DFT results

compound & space group & functional & formation energy [eV/atom] \\
\hline
cubic ReFe$_2$In & Fm$\bar{3}$m & LDA & 0.31 \\